DFT results

r²SCAN shifted to the HSE06 gap gives ordered In₀.₇₅Al₀.₂₅N (Cm, no. 8) a RI (long-wavelength limit) of 2.44, an electronic dielectric constant of 5.97, a refractive index at 589 nm of 2.57, a Δn (long-wavelength limit) of 0.048, a 589 nm birefringence of 0.159 and an optical absorption edge at 1 μm⁻¹ (direct transitions only) of 1.49 eV.
HSE06 hybrid DFT predicts that K3Ba2UTe6 (C2/m) has a calculated direct band gap of 1.39 eV.
HSE06 hybrid DFT gives Sr₃Sc₂Bi₄ (C2/m, no. 12) a calculated band gap with SOC of 0.00 eV.
HSE06 hybrid DFT predicts that La₂CrPd₃As₄ (P4̄m2, no. 115) has a calculated bandgap of 0.00 eV.